Simulation summary

Compound, Case, Functional, Remark, "Integrated IR absorption intensity per cell, polarised along the surface normal [km/mol]"
amorphous SiO₂ surface with 4.1 OH groups per nm², "band of the O-H stretch of hydrogen-bonded OH bonded to Si (the 2nd highest in wavenumber of 3 such; one mode per cell) at the reacting site after the step O-H* + SiMe3(NC4H8) → O-SiMe2(NC4H8)* + CH4, 1.5 nm² per periodic cell", r2SCAN+rVV10, "not checked against measurements; one small patch, and a learned potential made the glass; the product may have lower forms", 0.3